Simulation summary

Task: estimate the rev-vdW-DF2//r2SCAN+rVV10 result for the reaction O-H* + InCp → O-In* + CpH (first ligand exchange) on hydroxylated α-Al2O3(0001), with 15.3 bridging OH per nm² (1.37 nm² cell) (remark: r2SCAN+rVV10 missed its lab check on barriers).
Answer: E_act (adsorbed reactants → TS) 1.18 eV, barrier height measured from the separated reactants 0.70 eV, backward activation energy from the adsorbed product complex 0.59 eV and overall Ea (max. rise from any state to a later state, incl. desorption) 1.18 eV

Q: What does B3LYP-D4/C-PCM with 12 explicit outer waters give for the aqueous species TiCl5(H2O)²⁻ (six-coordinate octahedral, total spin 1/2)?
A: The average bond distance r(Ti–Cl) is 2.473 angstrom, the Ti–water bond distance (avg.) is 2.078 angstrom, the nHB donated to outer-shell waters is 2 and the number of solute–outer water hydrogen bonds with the solute as acceptor is 9.